Computed values

1. Li2SrAsH (Cmcm), (100) surface, 4.2 Å film: HISS EA 1.80 eV
2. MgVO3 (Cmcm), (110) surface, 4.7 Å film: PBEsol EA 3.49 eV
3. In2AsSb (I-42d), (110) surface, 6.7 Å film: PBEsol EA 4.54 eV
4. WTe2, substitutional S impurity at the Te site in a sheet, 1 in 24: r2SCAN (remark: doubtful) EA 3.77 eV